Calculated properties

crystal & symmetry & system & theory & remark & result \\
\hline
cleavage of iodine from surface-bound Al(CH₃)I, with Al(CH₃) and I both staying adsorbed, on Al₃Ti(110) terminated by aluminum & - & - & optB88-vdW//rev-vdW-DF2 & this method puts whole depositions too far uphill & ΔE_rxn (species adsorbed separately) 0.12 eV \\
aqueous reaction with reactants CH₃C(O)OOH and SiH₃(GeH₃) and products CH₃COOH and SiH₃(OGeH₃) & - & non-ionized species at 1 mol·L⁻¹ in pure water, solvent not modeled explicitly & LC-ωPBE-D3(BJ)/SMD//B3LYP-D4 & checked against only a few measurements & reaction free energy at 25 °C -424.8 kJ/mol \\
reaction H2* → 2 H* on Ru(0001) precovered with 2.9 tmm per nm² & - & 1.02 nm² cell, tmm: trimethylenemethane & optB88-vdW//rev-vdW-DF2 & the same calculation in rev-vdW-DF2 missed its lab check on clean surfaces' barriers; an adsorbed state may be short-lived & forward barrier Ea,fwd, referenced to the adsorbed reactant 0.07 eV \\
BBB adsorbed on the Mo (110) facet & - & - & rev-vdW-DF2 & - & Bader charge on the adsorbate (net) -1.46 e; ΔΦ (after minus before adsorption) at one adsorbate per 1.12 nm² 0.25 eV; highest harmonic vibrational frequency of the adsorbate 1006 cm⁻¹ \\
gas-phase reaction GeCl3(NHtBu) → GeCl3(NH2) + Me2C=CH2 & - & - & transition-state theory on ωB97M(2)//PBE0-D3(BJ) & not checked against measurements & log10(k∞/s⁻¹) at 200 °C -16.1; log10(k∞/s⁻¹) at 300 °C -10.8; log10(k∞/s⁻¹) at 400 °C -7.1 \\
InGaZnO₄ quenched into the amorphous state at 270 K ps⁻¹ & - & O atom (bonded to 2 In, 1 Ga and 1 Zn; 3.38 Å from the defect) at an O vacancy (charge +2; the missing O was bonded to 1 In, 1 Ga and 1 Zn; nearest metals Zn at 2.1 Å, In at 2.5 Å, Ga at 3.0 Å, Ga at 3.1 Å and Ga at 3.5 Å) & r2SCAN meta-GGA & not checked against measurements; a learned potential made the glass; without the cell's charged background, about 0.2 eV higher per unit of positive charge; with the core hole its sign may differ & O 1s XPS binding energy shift (initial-state approximation) referenced to the mean of all O sites in the defect-free film -0.14 eV; change in the atom's initial-state O 1s binding energy on introducing the defect 0.22 eV \\
reaction ZrF₄(CO)(g) + e⁻ → ZrF₄⁺(g) + CO(g) + 2e⁻ & - & - & B2GP-PLYP-D3(BJ)//ωB97X-D3(BJ) & not checked against measurements & thermochemical onset at 0 K 14.35 eV \\
CO on clean C54-TiSi₂(001) & - & adsorbed without dissociation, 0.64/nm² & r²SCAN+rVV10 & the thin slab distorts; the surface is metastable, as it has a lower form & E_def,surf 0.33 eV; adsorbate contribution to the deformation energy 1.47 eV; E_int between the deformed adsorbate and surface -3.81 eV; nonlocal dispersion contribution to the adsorption energy -0.15 eV; zero-point vibrational energy difference upon adsorption 0.07 eV; highest harmonic wavenumber of the adsorbate 1179 cm⁻¹ \\
amorphous In-Ga-Zn oxide (In:Ga:Zn = 2:1:2) & - & O atom (neighbours Zn at 1.99 Å (which has 4 O), Zn at 1.99 Å (4 O), In at 2.16 Å (5 O), In at 2.26 Å (6 O); 2.7 Å from the defect) at interstitial H (charge 0; as H on metal; nearest metals Zn at 1.7 Å, In at 2.0 Å, Zn at 3.1 Å, In at 3.2 Å and Ga at 3.3 Å) & HSE06 on r²SCAN geometries & a learned potential made the glass; the structure isn't a minimum in HSE06; this form is never the stable one in HSE06 & s contribution to the local spin moment in the PAW sphere 0.003 electrons; l = 1 projected spin population in the atom's PAW augmentation sphere 0.071 electrons \\
non-crystalline SiO₂ of normal mass density from a bond-switching simulation & - & one CO2 molecule, at one cell's bottleneck, in a ring of 8 Si and 8 O atoms, centred 2.42 Å from the nearest atom of the undisturbed glass, closest contact O to O 2.63 Å, at the transition state & r²SCAN+rVV10 & the glass is a bond-switching model & sum of the net Bader charges of the molecule's atoms -0.02 e; greatest distance between bonded atoms of the molecule 1.168 Å; greatest distance moved by any atom of the glass 0.28 Å; strain energy of the glass network 0.14 eV \\
Pt(PF₃)₄(ads) → Pt(PF₃)₃(ads) + PF₃(ads) on PtSi(011) with Si termination, axes b < a < c & - & - & RPBE//rev-vdW-DF2 & DFT didn't follow the whole path; the reactant is unbound in this method, so this means little & forward barrier Ea,fwd, referenced to the adsorbed reactant 1.14 eV \\
aqueous conversion of [Cu(C6H5O2)(H2O)3]⁺ (square pyramidal, doublet, ligand bound by 1 phenolic O and 1 phenolic OH, protonated at coordinated phenolic O) to [Cu(C6H5O2)(H2O)4]⁺ (square pyramidal, doublet, ligand bound by 1 phenolic O, protonated at phenolic O) & - & balanced by liquid water; ligand, in any protonation state: catecholate & PBE0-D3(BJ)/SMD//B3LYP-D4 with no outer waters & not checked against measurements & Gibbs energy change under standard-state conditions at 25 °C 1.8 kJ/mol \\
slab model of the orthorhombic Pca21 Hf₀.₅Zr₀.₅O₂ (001) surface (free-standing, 3 cation layers) & - & polar axis c, Hf and Zr in alternate planes, 1×2 cell, with 1 × (O²⁻ added on the positive face and O²⁻ taken off on the negative face) per 53 Å² cell, faces named by its polarization as cut & LDA on r²SCAN+rVV10 geometries & not checked against measurements & E(parent bulk) − E(monoclinic P21/c bulk) 43.9 meV per cation \\
isolated K⁰–Ca⁰ atom pair & - & zero of energy at infinitely separated atoms, lowest electronic state obtained & scalar-relativistic ωB97M-V & not checked against measurements & interaction energy ΔE_int at 3 Å 0.697 eV; interaction energy ΔE_int at 3.25 Å 0.305 eV; interaction energy ΔE_int at 3.5 Å 0.075 eV; interaction energy ΔE_int at 3.75 Å -0.046 eV \\
Ca5Au4 & P21/c & r2SCAN structure, axes c < a < b & PBEsol + Boltzmann transport with a constant relaxation time & the same calculation in r2SCAN missed its lab check on Hall coefficients for a constant mean free path & ordinary Hall coefficient R0 in the weak-field limit at 295 K, averaged over directions (negative for electron-like carriers) -4.10 ×10⁻¹⁰ m³/C \\
the gas-phase dissociative electron attachment e⁻ + MoCp2H2 → MoCp2H + H⁻ & - & - & ωB97M-V//ωB97X-D3(BJ) & not checked against measurements & thermochemical onset at 0 K 2.01 eV \\
aqueous [Ru(C2H5O7P2)(H2O)4] & - & octahedral, doublet, ligand bound by 2 phosphoryl O, protonated at alcohol O and phosphoryl O; ligand, in any protonation state: 1-hydroxyethane-1,1-diphosphonate & B3LYP-D4/C-PCM with no outer waters & - & shortest bond length from Ru to the ligand's phosphoryl O 1.979 Å; longest bond length from Ru to the ligand's phosphoryl O 2.014 Å; d_min(Ru–OH2) 2.079 Å; longest Ru–O(H2O) bond 2.108 Å \\
hydrolysis of the Si-Si bond in Si(OH)F₂-SiH₃ (a cluster model of silicon) in aqueous solution & - & associative reaction in pure water with 3 more waters included explicitly & ωB97M-V/C-PCM//B3LYP-D4 & this method missed its lab check & Gibbs free energy of activation ΔG‡ at 25 °C for the greatest climb from the reactants or any previously reached minimum 104.7 kJ/mol; decadic logarithm of the Eyring–Polanyi rate per bond in s⁻¹ at 25 °C in neat water -5.5 \\
gas-phase InCl₂I fragmenting into InClI and atomic chlorine & - & - & r²SCAN-D4//ωB97X-D3(BJ) & not checked against measurements & bond dissociation energy D_0 3.57 eV \\
CH₃CHCH₂* dissociation to CH₂CHCH₂* + H* at the (111) surface of iridium & - & - & rev-vdW-DF2 & not checked against measurements & ΔE_rxn (species adsorbed separately) -0.37 eV \\
indium(III) arsenide & - & substitutional Li on the In site (Li(In)), 1×10²⁰ cm⁻³ of defects in the -2 charge state, neglecting phonon-carrier scattering & PBEsol (partly with r²SCAN force constants) + T-matrix and Boltzmann transport & the same calculation in r2SCAN missed its lab check on dopants that give free carriers; the change in the bonds probably reaches beyond the atoms calculated; the host's gap nearly or wholly closes in this functional & lattice thermal conductivity κL at room temperature in the mass-only approximation for defect scattering 16.2 W/(m·K) \\
an O vacancy with added 2 H near the interface of nitrided SiO2 on the polar faces of 4H-SiC & - & 0.9 Å into the amorphous SiO2 from interface 1, the Si face, (0001), of 4H-SiC against nitrided SiO2 & HISS & one site in one model; a metastable level in HSE06; the same calculation in HSE06 missed its lab check & trap energy ET − EV for the +2/+1 transition, with EV of 4H-SiC 1.84 eV; trap energy ET − EV for the +1/0 transition, with EV of 4H-SiC 0.07 eV \\
bare monoclinic-phase ZrO₂ (-111) substrate & - & B atom (in B2H6; bonded to 3 H, and to O of the surface) of reacted B2H6 (rearranged), coverage 0.75 × 10¹⁴ cm⁻² & r²SCAN+rVV10 & other products may be lower & d_min(B–H) 1.19 Å; B-H bond length (max) 1.43 Å; B–O(surf) bond length 1.39 Å; z coordinate relative to the highest non-hydrogen atom of the slab without adsorbate 1.3 Å \\
polar orthorhombic (Pca21) Hf0.5Zr0.5O2 with Gd on 12.5% of the cation sites and compensating vacancies on 3.12% of the O sites & - & stress-free, one quasi-random Hf14Zr14Gd4O62 cell & HSE06 hybrid DFT & not checked against measurements & average ion-clamped dielectric constant ε∞ 4.43 \\